DFT results

RPA@r2SCAN predicts that NbS [P6₃/mmc] (initialized in the wurtzite phase) has an energy relative to the NiAs-type phase of 566.4 meV/atom.